Task: estimate the r2SCAN result for In3NAs2 (space group P3m1, trigonal) (-2% biaxial strain in the (10-10) plane).
Answer: density of states within about 0.2 eV of the Fermi level 0.086 states/eV per atom, energy relative to the unstrained cell 6.551 meV/atom and mean in-plane stress, positive in tension -2.292 GPa

Task: estimate the r2SCAN result for Cd3BeN2O (space group P4/mmm, tetragonal).
Answer: density of states within about 0.2 eV of the Fermi level 0.078 states/eV per atom

Q: What does LDA give for Pd2Zn3 (space group R-3m, rhombohedral)?
A: The density of states within about 0.2 eV of the Fermi level is 0.195 states/eV per atom.

Q: What does PBEsol give for La2AgCu (space group Amm2, orthorhombic)?
A: The density of states within about 0.2 eV of the Fermi level is 0.949 states/eV per atom, the mean Fermi velocity is 2.728 10⁵ m/s, the shear modulus (Hill average) is 12.10 GPa, the Young's modulus (Hill average) is 33.71 GPa, the Poisson's ratio (Hill average) is 0.393 and the longitudinal speed of sound in a polycrystal is 3.067 km/s.